Simulation summary

crystal & system & method & remark & energy required to break the bond at T = 0 K [eV] \\
\hline
gas-phase dissociation n-C5H12 → nBu + CH3 & parent molecule: pentane & PBE0-D3(BJ)//ωB97X-D3(BJ) & not checked against measurements & 3.67 \\
cleavage of the Cu(PF3)–Cl bond in gas-phase CuCl(PF3) & - & B2GP-PLYP-D3(BJ)//ωB97X-D3(BJ) & not checked against measurements & 5.03 \\
the gas-phase dissociation GeH3(iPr) → GeH3 + iPr & - & B2GP-PLYP-D3(BJ)//ωB97X-D3(BJ) & not checked against measurements & 3.03 \\
gas-phase dissociation RuCp(allyl) → RuCp + allyl & - & PBE0-D3(BJ)//ωB97X-D3(BJ) & not checked against measurements & 3.80 \\
the gas-phase dissociation SiMeBr3 → SiMeBr2 + Br & - & ωB97M-V//ωB97X-D3(BJ) & not checked against measurements & 3.96 \\
cleavage of the CF3CF2CH2O–H bond in gas-phase C2F5CH2OH & parent molecule: 2,2,3,3,3-pentafluoro-1-propanol & r2SCAN-D4//ωB97X-D3(BJ) & not checked against measurements & 4.27 \\
cleavage of the BF2–I bond in gas-phase BF2I & - & CCSD(T)//ωB97X-D3(BJ) & not checked against measurements & 3.47 \\
cleavage of the GaO–O bond in gas-phase GaO2 & - & ωB97M-V//ωB97X-D3(BJ) & not checked against measurements & 2.94 \\